With r²SCAN shifted to the HSE06 gap, we obtain for ErS₂ (P2₁/c, #14) (remark: 4f levels left out) a computed absorption threshold measured from the band-gap energy of 1.62 eV, a direct optical absorption onset E_onset at 10 μm⁻¹ of 2.76 eV, an optical absorption coefficient for vertical transitions at a wavelength of 589 nm of 0.022 per μm and a maximum theoretical PV efficiency for a 0.5-micrometer-thick absorber (direct absorption only) of 3.6 %.
Calculations on CdCl₆RbV (C2, #5) with hybrid DFT (HSE06) yield a maximum absolute local magnetic moment on V (atomic-sphere integration) of 1.75 μ_B.
Calculations on MnO₉P₃Tl (Pnma, #62) with r²SCAN+U yield a 3p-projected electron count per P site in the occupied bands of 1.1, a centre of gravity of the occupied P 3p states with respect to the top of the valence band of -6.94 eV, a 2p-projected electron count per O site in the occupied bands of 5.0 and a centre of gravity of the occupied O 2p states with respect to the top of the valence band of -4.27 eV.
With DFT (r2SCAN), we obtain for MgNi₆Sc₅ (Immm, #71) an ε2^inter(0.5 eV) of 74, an ε2^inter(0.75 eV) of 28, an ε2^inter(1 eV) of 13, an ε2^inter(1.25 eV) of 9.2, an ε2^inter(1.5 eV) of 7.6 and an ε2^inter(2 eV) of 7.0.